{"compound": "the reaction Co(iPr-dad)2(g) + 10 H2(g) → Co(s) + 4 HCN(g) + 12 CH4(g)", "system": "iPr-dad: 1,4-diisopropyl-1,4-diazabutadiene", "method": "rev-vdW-DF2", "remark": "this method missed its lab check, putting depositions too far uphill", "ΔE_rxn (electronic) [eV]": -3.18, "reaction free energy at 200 °C with each gas at 1 bar [eV]": -7.14, "reaction free energy at 300 °C with each gas at 1 bar [eV]": -8.10, "reaction free energy at 400 °C with each gas at 1 bar [eV]": -9.02}